Computed values

We ran optB88-vdW on TaVIr₂O₈ in Immm (+1% biaxial strain in the (001) plane) and found that its net spin moment is 0.1 μB/atom. We ran SOGGA on CuBi₂CrO₆ in C2/m and found that its net spin moment is 0.1 μB/atom. When ScCo₄Zn in F-43m is calculated with PBEsol+SOC, the net spin moment is 0.8 μB/atom. We ran DFT (LDA) on CoRuAu₂ in I-4m2 and found that its net spin moment is 0.7 μB/atom. When antiperovskite Mn3PtN in Pm-3m is calculated with DFT (PBEsol) (remark: not the ground state), the net spin moment is 1.4 μB/atom. We ran DFT (LDA) on RuPtNi₂Ge₂ in P4mm and found that its net spin moment is 0.0 μB/atom. When ZrFe2Ga in Fm-3m is calculated with DFT (r2SCAN), the net spin moment is 1.2 μB/atom. When Mo2Ru3Ni in P-6m2 (+2.25% shear strain between [11-20] and [1-100]) is calculated with HISS, the net spin moment is 0.2 μB/atom. When stannite CuMn₂InSe₄ is calculated with AM05, the net spin moment is 0.0 μB/atom. When FeF₄ in Cmmm (+0.75% uniaxial strain along [100]) is calculated with hybrid DFT (HSE06) (remark: not the ground state), the net spin moment is 0.0 μB/atom. We ran DFT (r2SCAN) on MgCrO₂ in P4/mmm (remark: not the ground state) and found that its net spin moment is 1.0 μB/atom. We ran DFT (PBEsol) on Sc₂TiGeN in P4/mmm (on the lattice of Sc2TiSnN) and found that its net spin moment is 0.1 μB/atom. We ran DFT (PBEsol) on MnCu₅ in Cmmm and found that its net spin moment is 0.6 μB/atom. When VS2 in R3m is calculated with r2SCAN+D3(BJ), the net spin moment is 0.3 μB/atom. We ran WC on Cu2NiO2 in P-3m1 and found that its net spin moment is 0.2 μB/atom. When MgCr₂SnO₆ in R3 (on the lattice of MnCr2SnO6) is calculated with HISS, the net spin moment is 0.6 μB/atom. When MgMo2Se4 in Fd-3m is calculated with DFT (PBEsol) (remark: not the ground state), the net spin moment is 0.8 μB/atom. We ran r2SCAN+rVV10 on Zr2MnVPt4 in Cmmm and found that its net spin moment is 0.8 μB/atom. We ran DFT (PBEsol) on Ca₂CoO₃ in Immm and found that its net spin moment is 0.2 μB/atom. We ran hybrid DFT (HSE06) on WCrO4 in Immm and found that its net spin moment is 0.0 μB/atom. We ran r2SCAN+SOC on γ′-TiCo₃ (remark: doubtful) and found that its net spin moment is 0.7 μB/atom. When NiCrF6 in R-3 (on the lattice of NiMoF6) is calculated with DFT (PBEsol), the net spin moment is 0.0 μB/atom. When VSeCl in C2/m is calculated with HSE06+D3(BJ) (remark: doubtful: the run may have ended in a false, metastable or unconverged electronic or spin state), the net spin moment is 0.2 μB/atom. We ran hybrid DFT (HSE06) on TiCrNiAl in F-43m (+2.4% uniaxial strain along [001], other dimensions held) and found that its net spin moment is 1.2 μB/atom.